First-principles data

Task: estimate the BLYP result for ZnIn6SiN8 in P-42m (remark: doubtful: it includes the strain energy of another functional's geometry).
Answer: enthalpy of formation -0.12 eV per atom

Q: What does DFT-PBEsol give for KLiZrF6 in P312 (remark: without LO-TO splitting)?
A: The highest Γ-point phonon frequency is 569 cm^-1.

Task: estimate the EV93 result for rhombohedral SbAsN6 in R3, no. 146 (+0.5% axial strain in the [11-20] direction) (remark: doubtful).
Answer: relative permittivity εr (electronic contribution, averaged over directions) 9.123 and directionally averaged long-wavelength refractive index 3.020

Task: estimate the hybrid DFT (HSE06) result for Zr4Sc2C3 in C2/m.
Answer: average DOS within approximately ±0.4 eV of the Fermi level 0.443 states/eV per atom, ω_max(Γ) of the simulation cell 587.2 cm^-1 and formation energy referenced to the R-3m phases of Sc2C and Zr2C 11.12 meV per atom